{"formula": "cubic FeCoZnSi", "sg": "F-43m", "xc": "PET-OMat-S (machine-learned potential)", "elastic constant C11 [GPa]": 119.6, "elastic constant C12 [GPa]": 153.5, "elastic constant C44 [GPa]": 67.80}